1. beta-Si3N4 (space group P63/m), (0001) surface, 7.3 Å film: PBE+D3(BJ) electron affinity 3.88 eV [observed: Si3N4 (amorphous): electron affinity 2 eV]
2. trigonal ordered W$_{0.5}$Mo$_{0.5}$S$_{0.5}$Se$_{1.5}$ (space group P3m1, trigonal): HSEsol calculated widest gap near the Fermi level 1.189 eV, calculated gap between filled and empty levels 1.189 eV
3. cubic Laves phase Pd$_{2}$Eu: GGA-PBE (remark: doubtful) density of states within about 0.4 eV of the Fermi level 1.387 states/eV per atom, spin polarisation near the Fermi level 68.66 %
4. α-Fe: GGA-PBE net moment 2.16 μB per atom [observed: saturation moment per atom 2.2 μB (bcc)]